DFT results

With HSE06@PBE, we obtain for Br4 Cd3 F2 in I4/mmm a calculated minimum direct band gap of 2.783 eV.
With HSE06+D3(BJ), we obtain for GeS₂ (germanium disulphide) in Ibam ((001)-plane biaxial strain: -2.4%) a calculated minimum direct band gap of 3.151 eV.